{"formula": "Zn₂AcPN₄", "sg": "I4̄2m", "case": "+0.75% biaxial strain in the (100) plane", "xc": "r2SCAN+rVV10", "calculated bandgap [eV]": 1.82}